First-principles data

Crystal, Method, Remark, Result
"F-43m copper(I) bromide (110) on top of P-4m2 AlGaAs2(100) [zincblende (110)], lattice match 3", r2SCAN+rVV10 with HSE06 band edges, this method missed its lab check, valence-band edge of CuBr above that of AlGaAs2 -0.63 eV; conduction-band edge of CuBr above that of AlGaAs2 -0.19 eV
Ia-3 yttrium oxide (110) covered by Fm-3m cesium fluoride (100), r2SCAN+rVV10, -, work per unit area to separate the interface into two free surfaces 0.80 J m-2; shortest interfacial contact distance 2.22 angstrom; interfacial dipole -1.42 eV
cobalt disilicide contact to Ga2AsSb(001), r2SCAN, -, interfacial energy σ 1.74 J m-2
RuSb contact to gallium arsenide (001), r2SCAN, -, interfacial energy σ 0.86 J m-2
Fm-3m CeO2(110) on F-43m AlP(110), r2SCAN+rVV10, -, work per unit area to separate the interface into two free surfaces 2.03 J m-2; shortest interfacial contact distance 1.78 angstrom; interfacial dipole -2.55 eV
Cmcm Sr3Sn2O7(100) on top of Cmc2_1 strontium bismuth tantalate (100), r2SCAN+rVV10 with HSE06 band edges, -, valence-band edge of Sr3Sn2O7 above that of SrBi2Ta2O9 0.09 eV; conduction-band edge of Sr3Sn2O7 above that of SrBi2Ta2O9 0.49 eV
R-3m Bi4Te3(10-14) covered by P4_2/mnm ruthenium dioxide (100), r2SCAN+rVV10, -, shortest interfacial contact distance 2.14 angstrom; interfacial dipole 1.52 eV
Ccce AuSn4(010) on an I4/mmm Na4OI2(001) substrate, r2SCAN+rVV10 with HSE06 band edges, this method failed a lab check: a barrier's change between two metals on one substrate, n-type SBH 2.54 eV; p-type SBH 1.19 eV
Mn3Si on amorphous Al2O3, r2SCAN with HSE06 band edges, a learned potential made the glass; doubtful, p-type SBH 4.185 eV
I4_1/a BaAu2O4(100) covered by Pnma zirconium(IV) nitride (100), r2SCAN+rVV10, -, work per unit area to separate the interface into two free surfaces 3.28 J m-2; shortest interfacial contact distance 1.95 angstrom; interfacial dipole 0.32 eV
"F-43m aluminum antimonide (110) on top of P-4m2 CdZnTe2(100) [zincblende (110)], lattice match 2", r2SCAN+rVV10, not checked against measurements, valence-band edge of AlSb above that of CdZnTe2 0.27 eV; conduction-band edge of AlSb above that of CdZnTe2 0.41 eV
Fm-3m Al(110) on Cmcm TlI(001), r2SCAN+rVV10, this method failed a lab check: work of separation, work per unit area to separate the interface into two free surfaces 0.45 J m-2
P-42_1m barium trisulfide (101) covered by Pnma platinum silicide (101), r2SCAN+rVV10, this method failed a lab check: work of separation, work per unit area to separate the interface into two free surfaces 1.18 J m-2
Y on GaAs(110), r2SCAN, -, interfacial energy σ -3.47 J m-2
TaPd2 contact to AlGaN2(000-1), r2SCAN, -, interfacial energy σ 1.78 J m-2
Fm-3m Ir(110) on F-43m InSb(110), r2SCAN+rVV10, this method failed a lab check: work of separation, work per unit area to separate the interface into two free surfaces 3.14 J m-2
F-43m ScNiSb(110) covered by P6/mmm tantalum diboride (10-11), r2SCAN+rVV10, -, shortest interfacial contact distance 2.08 angstrom; interfacial dipole 0.67 eV
F-43m indium arsenide (110) covered by Im-3m tungsten(110), r2SCAN+rVV10, this method failed a lab check: work of separation, work per unit area to separate the interface into two free surfaces 2.29 J m-2
interface between iridium(001) and corundum-type alumina(01−12), r2SCAN+rVV10, this method failed a lab check: a work of adhesion's change between two substrates, reversible work per unit area to separate the interface into two free surfaces 1.91 J m-2; adhesion work (no more than twice the surface energy of the metal) 1.91 J m-2; contact angle 118 deg
Ag3Sb contact to zinc oxide (10-10), r2SCAN with HSE06 band edges, this method failed its lab check, n-type SBH 0.19 eV; p-type SBH 2.31 eV
PdSe2 on MoSe2, r2SCAN+rVV10 with HSE06 band edges, -, conduction-band edge of PdSe2 above that of MoSe2 0.129 eV
P6_3mc beryllium oxide (11-20) covered by F-43m silicon carbide (110), r2SCAN+rVV10, -, work per unit area to separate the interface into two free surfaces 0.75 J m-2; shortest interfacial contact distance 1.68 angstrom; interfacial dipole 1.43 eV
Fm-3m potassium hexachloropalladate(IV) (100) on top of Fdd2 TiP2S6(110), r2SCAN+rVV10 with HSE06 band edges, -, valence-band edge of K2PdCl6 above that of TiP2S6 -0.39 eV; conduction-band edge of K2PdCl6 above that of TiP2S6 -0.58 eV
"Gd5Si3 contact to silicon(111), with segregated Pd", r2SCAN with HSE06 band edges, this method failed its lab check; 4f levels left out, n-type SBH 0.29 eV; p-type SBH 0.83 eV